compound & symmetry & case & theory & ionization potential [eV] \\
\hline
Cs$_6$ZnTl$_6$Ge$_6$ & R-3 & (10-11) face & r2SCAN & 2.36 \\
CaY2ReIrH12 & R3m & (11-20) surface & r2SCAN & 3.99 \\
Zn$_2$BeS$_3$ & P-4m2 & (116) face & r2SCAN & 6.39 \\
RuI$_3$ (ruthenium(III) iodide) & Pmmn & (010) face & r2SCAN+rVV10 & 5.41 \\
CaNiCo2O6 & P-31m & (11-22) surface, no spin & r2SCAN+rVV10 & 4.89 \\
Po$_2$Te$_3$ & P3$_1$21 & (10-10) face & r2SCAN+rVV10 & 4.84 \\
BiIr3S6 & P-31c & (0001) surface & r2SCAN & 4.06 \\
Ba$_3$Pd$_2$S & P6$_3$/mmc & (10-10) face & r2SCAN & 2.53 \\
LiSb$_3$O$_8$ & P2$_1$/c & (111) face & r2SCAN & 7.56 \\
In$_2$TeSe$_2$ & I4$_1$md & (100) face & r2SCAN+rVV10 & 5.39 \\
LuTiTaO$_6$ & Pna2$_1$ & (210) face & r2SCAN & 6.30 \\
InSbS3 & Pnma & (001) surface & r2SCAN+rVV10 & 6.18 \\
Zn$_4$B$_6$O$_{13}$ & I-43m & (110) face & PBEsol & 6.02 \\
Ba$_3$MgTe$_2$S$_3$ & P6$_3$/m & (10-10) face & r2SCAN & 3.60 \\
Zn$_2$Te$_3$O$_8$ & C2/c & (111) face & r2SCAN & 6.53 \\
RuTeSe & Pmn2$_1$ & (110) face & r2SCAN & 4.81 \\